Computed values

- HgF2 (Fm-3m, no. 225), (110) surface plane, film 9.8 angstroms in thickness: r2SCAN VBM depth below vacuum 7.59 eV
- YMoN3 (Ama2, no. 40), (100) surface plane, film 7.4 angstroms in thickness: PBEsol VBM depth below vacuum 4.50 eV
- Mg2ZnO3 (Cmmm, no. 65), (010) surface plane, film 12.7 angstroms in thickness: PBEsol VBM depth below vacuum 4.48 eV
- SbSeCl (R-3m, no. 166), nanosheet, 1 ML: TASK (remark: doubtful) VBM depth below vacuum 6.81 eV
- MgCd2SSe2 (Cmc21, no. 36), (010) surface plane, film 7.3 angstroms in thickness: PBEsol+D3 VBM depth below vacuum 5.97 eV
- ordered Si0.5Sn0.5 (Pmna, no. 53), (100) surface plane, 8.3 Å slab, dangling bonds saturated with H: HSEsol+SOC (remark: doubtful: this k-mesh is coarse for a metal) VBM depth below vacuum 4.85 eV
- ScOBr, sheet: LDA VBM depth below vacuum 7.43 eV
- CuCoS2 (R-3m, no. 166), (11-20) surface plane, film 11.6 angstroms in thickness: r2SCAN VBM depth below vacuum 5.62 eV
- CdTe (Pnma, no. 62), (001) surface plane, film 7.7 angstroms in thickness: PBEsol (remark: doubtful: the cells may differ in a second way, such as a distortion that only some of them made, so their differences needn't come from the stated change) VBM depth below vacuum 5.52 eV [measured: CdTe (F-43m): ionisation energy 5.78 eV]
- MgV2O2F8, neutral F vacancy (site 2 of 3) in a sheet, 26-atom cell: LDA+U (remark: doubtful) VBM depth below vacuum 7.03 eV
- HgZn2O3 (Fdd2, no. 43), (010) surface plane, film 15.3 angstroms in thickness: r2SCAN VBM depth below vacuum 5.72 eV
- Cu2HgGeS2Te2 (Fmm2), (110) surface, 11.6 Å film: PBEsol VBM depth below vacuum 5.21 eV